Calculated properties

Formula; Case; Method; Remark; Result
polar HfO2 (Pca2_1, No. 29) with 12.5% La occupancy of the cation positions, the dopants grouped on adjoining sites and 3.12% of the O positions left empty to compensate; Hf28La4O62 supercell, zero stress; HSE06 on r2SCAN+rVV10 geometries; "not checked against measurements; the polar phase is strongly distorted"; calculated energy band gap (counting any defect levels) 5.72 eV
polar orthorhombic (Pca21) HfO2 with Tm on 12.5% of the cation sites and compensating vacancies on 3.12% of the O sites; stress-free, one quasi-random Hf28Tm4O62 cell, uniform polarization reversal with the polar and spacer layers swapping roles; HSE06 on r2SCAN+rVV10 geometries; 4f levels left out; calculated energy band gap (at the transition state) 5.57 eV
sphalerite-type Al0.75Sc0.25N with Zn and Hf occupying 4.17% and 4.17% of the cation sublattice, respectively; 0 GPa, Al32Sc12Hf2Zn2N48 quasirandom supercell, single configuration; HSE06 on r2SCAN+rVV10 geometries; this method missed its lab check; calculated energy band gap (counting any defect levels) 3.39 eV
(Sb, Li) co-doped anatase TiO2 (3 Sb_Ti + 1 Li_Ti in 16 f.u.); most favorable arrangement found, C2 symmetry, no external stress; DD-PBE0 on r2SCAN+rVV10 geometries; not checked against measurements; calculated energy band gap 4.30 eV
Ti-doped polar orthorhombic ZrO2 (Pca2₁) with Ti on 12.5% of cation sites; ε = -2% (biaxial), (001) film, Zr28Ti4O64 SQS supercell, uniform P reversal along the tetragonal-mediated path; HSE06 on r2SCAN+rVV10 geometries; -; calculated energy band gap (at the transition state) 4.72 eV
tetragonal P42/nmc HfO2 with Mg and Nb substituting 3.12% and 6.25% of the cations, respectively; 0 GPa, Hf29Nb2MgO64 quasirandom supercell, single configuration; r2SCAN+rVV10; not checked against measurements; calculated energy band gap (counting any defect levels) 3.83 eV
wurtzite GaN with Sr on 4.17% of the cation sites and Ge on 4.17% of the cation sites; stress-free, one quasi-random Ga44Sr2Ge2N48 cell; HSE06 on r2SCAN+rVV10 geometries; this method missed its lab check; calculated energy band gap (counting any defect levels) 2.86 eV
polar orthorhombic (Pca21) HfO2 with Ti on 12.5% of the cation sites; clamped to the polar phase's (111) plane at 0% biaxial strain, in its own lowest orientation, one quasi-random Hf28Ti4O64 cell; r2SCAN+rVV10; not checked against measurements; calculated energy band gap (counting any defect levels) 3.31 eV
anatase TiO2 co-doped with 1 Lu on Ti and 1 F on O sites per 16 formula units; configuration: lowest-energy found, stress: none, space group: Pm; DFT (PBEsol); "not checked against measurements; 4f levels left out"; calculated energy band gap 2.17 eV
rutile-structured TiO2 with V-for-Ti substitutions and Ti vacancies (4 and 1, respectively, per 12 f.u.); most favorable arrangement found, P1 symmetry, no external stress; DD-PBE0 on r2SCAN+rVV10 geometries; not checked against measurements; calculated energy band gap 2.69 eV
tetragonal (P42/nmc) HfO2 with Si on 3.12% of the cation sites and Ce on 3.12% of the cation sites; stress-free, one quasi-random Hf30SiCeO64 cell; HSE06 on r2SCAN+rVV10 geometries; "not checked against measurements; the tetragonal cell is distorted, and is tetragonal only on average"; calculated energy band gap (counting any defect levels) 4.08 eV
polar orthorhombic (Pca21) HfO2 with Al on 3.12% of the cation sites, Y on 3.12% of the cation sites and compensating vacancies on 1.56% of the O sites; stress-free, one quasi-random Hf30AlYO63 cell; HSE06 hybrid DFT; not checked against measurements; calculated energy band gap (counting any defect levels) 5.48 eV
gallium-doped ZrO2 in the polar Pca2_1 phase, Ga on 6.25% of cation sites with compensating V_O on 1.56% of O sites; film constrained in plane to the (001) net of the polar phase, biaxially strained by -3%, own lowest-energy orientation, alloy modeled by one Zr30Ga2O63 SQS; HSE06 on r2SCAN+rVV10 geometries; not checked against measurements; calculated energy band gap (counting any defect levels) 5.14 eV
Pca2₁ HfO2 with Ba on 3.12% and W on 3.12% of the cation sites; 0 GPa, Hf30BaWO64 quasirandom supercell, single configuration; HSE06 hybrid DFT; not checked against measurements; calculated energy band gap (counting any defect levels) 3.84 eV
w-AlN:Y with Y at 8.33% of cation sites; (0001) thin film, in-plane biaxial strain +2%, one Al44Y4N48 quasirandom supercell, homogeneous ferroelectric switching along the path through the planar h-BN-like configuration; HSE06 on r2SCAN+rVV10 geometries; -; calculated energy band gap (at the transition state) 3.85 eV
zinc-blende phase of Al0.67Sc0.33N in which zinc substitutes for 2.08% of the cations and oxygen for 2.08% of the anions; 0 GPa, Al31Sc16ZnN47O quasirandom supercell, single configuration; HSE06 on r2SCAN+rVV10 geometries; this method missed its lab check; calculated energy band gap (counting any defect levels) 3.87 eV
ZrSSe (S-Zr-Se from the bottom) on PtSe2 bilayer with the PtSe2 layer on AbC and the ZrSSe layer on BcA sites; stacking notation starts at the bottom, capitals mark anions, common in-plane lattice imposed on the layers; HSE06 on r2SCAN+rVV10 geometries; not checked against measurements; calculated energy band gap 1.17 eV
yttrium-doped HfO2 in the polar Pca2_1 phase, Y on 12.5% of cation sites with compensating V_O on 3.12% of O sites; ε = +2% (biaxial), (111) film, Hf28Y4O62 SQS supercell, uniform P reversal along the tetragonal-mediated path; HSE06 on r2SCAN+rVV10 geometries; -; calculated energy band gap (at the transition state) 5.52 eV
w-Al0.75Sc0.25N with 4.17% As on the anion sublattice; 0 GPa, Al36Sc12N46As2 quasirandom supercell, single configuration; HSE06 on r2SCAN+rVV10 geometries; this method missed its lab check; calculated energy band gap (counting any defect levels) 3.62 eV
P42/nmc-phase ZrO2 whose cation sites are 6.25% Ba and whose O sites are 3.12% vacant, the vacancies compensating the dopant; film constrained in plane to the (111) net of the polar phase, biaxially strained by -2%, own lowest-energy orientation, alloy modeled by one Zr30Ba2O62 SQS; HSE06 on r2SCAN+rVV10 geometries; "not checked against measurements; the tetragonal cell is distorted, and is tetragonal only on average"; calculated energy band gap (counting any defect levels) 5.32 eV
polar orthorhombic (Pca21) HfO2 with Sr on 3.12% of the cation sites and compensating vacancies on 1.56% of the O sites; (001) film at +2% biaxial strain, one quasi-random Hf31SrO63 cell, uniform polarization reversal through the tetragonal structure; HSE06 on r2SCAN+rVV10 geometries; the tetragonal structure is no minimum here, so the path may pass by others; calculated energy band gap (at the transition state) 5.74 eV
6-layer MoS2 stacked as AbA BcB CaC AbA BcB AbA (anion sites upper case, cation sites lower case); stacking listed bottom to top, anions in uppercase; HSE06 on r2SCAN+rVV10 geometries; not checked against measurements; calculated energy band gap 1.38 eV
Sc/Cl co-substituted polar orthorhombic ZrO2, Sc at 3.12% of the cation sublattice and Cl at 1.56% of the anion sublattice; zero stress, single Zr31ScO63Cl SQS, lowest-energy unconstrained switching path found, 32 f.u. reversed; HSE06 on r2SCAN+rVV10 geometries; the saddle is unconfirmed; calculated energy band gap (at the transition state) 5.55 eV
Na/Al co-substituted wurtzite ZnO with cation-site fractions of 8.33% Na and 8.33% Al; zero stress, single Zn40Na4Al4O48 SQS, lowest-energy unconstrained switching path found, 48 f.u. reversed; HSE06 on r2SCAN+rVV10 geometries; -; calculated energy band gap (at the transition state) 2.57 eV
Zn/Ti co-substituted wurtzite AlN with cation-site fractions of 16.7% Zn and 16.7% Ti; (0001) layer, +2% biaxial strain, one quasi-random Al32Zn8Ti8N48 structure, lowest polarization-inversion path found with no constraint on the path, 48 formula units; HSE06 on r2SCAN+rVV10 geometries; -; calculated energy band gap (at the transition state) 1.99 eV
w-ZnS:Mg with Mg at 16.7% of cation sites; 0 GPa, Zn40Mg8S48 quasirandom supercell, single configuration; HSE06 on r2SCAN+rVV10 geometries; this method missed its lab check; calculated energy band gap (counting any defect levels) 3.64 eV
(Mg, Ge)-codoped AlN in the rocksalt structure (25% and 25% of cation sites, respectively); 0 GPa, Al24Mg12Ge12N48 quasirandom supercell, single configuration; HSE06 on r2SCAN+rVV10 geometries; this method missed its lab check; calculated energy band gap (counting any defect levels) 3.64 eV
tetragonal (P42/nmc) ZrO2 doped with Mg on 3.12% of the cation sites, with compensating vacancies on 1.56% and uncompensated vacancies on 3.12% of the O sites; 0 GPa, Zr31MgO61 quasirandom supercell, single configuration; HSE06 on r2SCAN+rVV10 geometries; not checked against measurements; calculated energy band gap (counting any defect levels) 1.66 eV
polar orthorhombic (Pca21) ZrO2 with Lu on 6.25% of the cation sites and compensating vacancies on 1.56% of the O sites; clamped to the polar phase's (111) plane at -2% biaxial strain, in its own lowest orientation, one quasi-random Zr30Lu2O63 cell; HSE06 on r2SCAN+rVV10 geometries; not checked against measurements; calculated energy band gap (counting any defect levels) 4.81 eV
layered hexagonal (held flat) AlN with Ca on 16.7% of the cation sites and Zr on 16.7% of the cation sites; clamped to the wurtzite phase's (0001) plane at +3% biaxial strain, one quasi-random Al32Ca8Zr8N48 cell; HSE06 on r2SCAN+rVV10 geometries; this method missed its lab check; calculated energy band gap (counting any defect levels) 1.63 eV
bilayer of GaSe-type Ga2SeTe (Se-Ga-Ga-Te from the bottom) on SnSe2 in AbC BccB stacking; stacking notation starts at the bottom, capitals mark anions, common in-plane lattice imposed on the layers; HSE06 on r2SCAN+rVV10 geometries; not checked against measurements; calculated energy band gap 0.58 eV
antipolar HfO2 (orthorhombic, Pbca, No. 61) with cation-site occupancies of 12.5% Y and 6.25% Ti and a compensating O-site vacancy fraction of 3.12%; 0 GPa, Hf26Y4Ti2O62 quasirandom supercell, single configuration; HSE06 on r2SCAN+rVV10 geometries; not checked against measurements; calculated energy band gap (counting any defect levels) 4.38 eV